Simulation summary

Task: estimate the RPA@PBEsol result for Ti3Ni [P63/mmc] (remark: doubtful: it includes the strain energy of another functional's geometry).
Answer: formation energy 0.0 eV/atom

Q: What does r2SCAN meta-GGA give for a (100) film of LaZnGa3 (about 9 Å thick, with Tl for the outermost Ga) (remark: doubtful)?
A: The density of states within about 0.2 eV of the Fermi level is 0.332 states/eV per atom.

Task: estimate the HSE06 hybrid DFT result for a Sc dopant on a Ba site in BaCaO₂ [Pnma] (on 1 of 8 sublattice sites).
Answer: substitution energy 0.8 eV

Q: What does HSE06 hybrid DFT give for Sb substituting for Cu in Pt7Cu [Fm-3m] (1 in 4) (remark: doubtful)?
A: The density of states within about 0.4 eV of the Fermi level is 0.837 states/eV per atom.

Task: estimate the HSE06 hybrid DFT result for a (010) slab of TaNbWSi₆ [Fmm2] (film 8.0 angstroms in thickness).
Answer: work function 4.3 eV

Q: What does HSE06 hybrid DFT give for wolframite-type InTaO₄?
A: The theoretical widest gap near the Fermi level is 5.341 eV and the theoretical gap between filled and empty levels is 5.341 eV.

Task: estimate the r2SCAN+rVV10 result for a 2D sheet of MnCoNiSe₃ [P2₁/m] (number of layers: 1) (remark: doubtful).
Answer: net magnetic moment 0.7 μB/atom

Q: What does DFT (PBEsol) give for Sr₃V₂O₅H₂ [Immm] (remark: not the ground state)?
A: The bulk modulus is 117 GPa.

Q: What does DFT (PBEsol) give for a Zn dopant on a N site in CuBC₄N₄ [P4̄3m] (on 1 of 16 sublattice sites)?
A: The net spin moment of the cell is 1 μB and the largest spin moment on one atom is 0.667 μB.

Q: What does MACE-MPA-0 (machine-learned potential) give for BaCu2Si [Pmmn]?
A: The volume is 22 Å³/atom.

Q: What does DFT (PBEsol) give for a W dopant on a Sb site in Li₃SbS₄ [I4̄2m] (on 1 of 8 sublattice sites) (remark: doubtful: the moment doesn't fit the electron count, so bands are partly filled on this k-mesh)?
A: The net spin moment of the cell is 0.746 μB and the largest spin moment on one atom is 0.277 μB.

Q: What does r2SCAN meta-GGA give for a Zr dopant on a Ga site in CsCl-type CoGa (on 1 of 16 sublattice sites)?
A: The density of states within about 0.4 eV of the Fermi level is 0.503 states/eV per atom, the spin polarisation near the Fermi level is 12.73 %, the net spin moment of the cell is 7.556 μB and the largest spin moment on one atom is 0.606 μB.

Task: estimate the r2SCAN meta-GGA result for an I dopant on a Te site (site 2 of 3) in HfPd₂Te₆ [P3̄m1] (on 1 of 24 sublattice sites).
Answer: density of states within about 0.4 eV of the Fermi level 0.454 states/eV per atom

Task: estimate the r2SCAN meta-GGA result for a S dopant on a N site (next to 2 Hf, 2 Ti and 2 Zr) in HfZr₂TiN₂ [Amm2] (on 1 of 8 sublattice sites).
Answer: substitution energy 1.2 eV

Task: estimate the DFT (PBEsol) result for a Si dopant on a C site in Hf₂PbC MAX phase (on 1 of 8 sublattice sites).
Answer: density of states within about 0.4 eV of the Fermi level 0.390 states/eV per atom

Q: What does BEEF-vdW give for neutral Se on the Pt site (site 1 of 3) in Pt₅S₄Se₆ [P3̄m1] (calculated in a cell of 45 atoms)?
A: The theoretical gap between filled and empty levels is 0.142 eV.